Simulation summary

Q: What does r²SCAN give for HoMoB4 (Pbam)?
A: The mean Ho Bader volume is 13.5 Å³, the mean Mo Bader volume is 13.1 Å³ and the mean B Bader volume is 9.1 Å³.

Q: What does r²SCAN+rVV10 give for HfGeTe (P4/nmm)?
A: The mean Hf Bader volume is 14.7 Å³, the mean Ge Bader volume is 19.4 Å³ and the mean Te Bader volume is 34.5 Å³.